* BaSb2B2O7 in R32, #155, F at the O position (F(O)), site 3b at 0 0 0.5, in the growth that favours it most: r²SCAN with HSE06 band edges (remark: further charges may be stable) E_form (EF at midgap) 0.53 eV
* PdGeSeS2 in C2/m, #12, Ni at the Pd position (Ni(Pd)): r²SCAN+rVV10 with HSE06 band edges trap level Et − Ev (1+/0) 0.16 eV, donor ionization energy (1+/0) 1.89 eV
* Mg3HgSe4(100) surface in P-43m, #215, top layer Mg (out of MgHg), then 2 Se, from the bulk band edges: DFT-HSE06 ionization potential (IP) 6.15 eV
* antiperovskite Ca3GeN(100) surface, top layer Ca2N, then CaGe: DFT-r2SCAN vacuum work function 2.94 eV
* chalcopyrite ZnGeP2 in I-42d, #122, Sb at the Ge position (Sb(Ge)): r²SCAN with HSE06 band edges number of singly occupied orbitals in the +1 charge state 0.00, number of singly occupied orbitals in the 0 charge state 1, number of singly occupied orbitals in the -1 charge state 0.00
* strontium chlorapatite (Sr5(PO4)3Cl), (10-10) surface plane, top layer a half layer of Sr, then O, from the bulk band edges: DFT-HSE06 ionization potential (IP) 5.91 eV
* orthorhombic Ti3Sn(110) surface, top layer TiSn, then Ti: DFT-r2SCAN vacuum work function 4.41 eV
* ZrTe5(041) surface in Cmcm, #63, top layer Te (out of 3 Te), then Te, Zr, Te, 3 Te, 2 Te (out of 3 Te) and Te: r²SCAN+rVV10 outward relaxation of surface Te atoms relative to the slab center 0.08 Å
* Rb2(OH)Br in P2_1/m, #11, Br vacancy defect (v(Br)): DFT-HSE06 trap level Et − Ev (1+/0) 4.00 eV, donor ionization energy (1+/0) 1.05 eV
* SrCa4Se5 in C2/m, (101) surface, ending in SrCa4Se5 over SrCa4Se5: r²SCAN+rVV10 isotropic surface stress f (tensile positive) 0.9 N/m
* β-V4As3: DFT-r2SCAN formation energy from the elements -0.63 eV/atom
* BaSn(PO4)2 in C2/m, #12, N at the O position (N(O)), site 8j at 0.02 0.26 0.31, in the growth that favours it most: r²SCAN with HSE06 band edges E_form (EF at midgap) 2.38 eV
* K2NiF4-type Sr2RuO4, neutral Sr vacancy defect (v(Sr)), Sr-rich: DFT-r2SCAN E_f 5.70 eV
* La5Ir2O12(100) surface in C2/m, #12, top layer 2 La, then 4 O, from the bulk band edges: DFT-HSE06 EA 1.93 eV
* Ba2CrO5(001) surface in C2/m, #12, top layer O, then CrO, from the bulk band edges: DFT-r2SCAN EA 4.14 eV
* Al2Sn(BO3)2F2 in I4_1/amd, #141, Si at the B position (Si(B)): r²SCAN with HSE06 band edges trap level Et − Ev (1+/0) 2.34 eV, donor ionization energy (1+/0) 2.99 eV, acceptor ionization energy (0/1-) 3.16 eV, trap depth Ec − Et (0/1-) 2.17 eV